crystal, symmetry, method, calculated band gap [eV]
Ag2HgSnTeS3, #8, HSE06, 0.66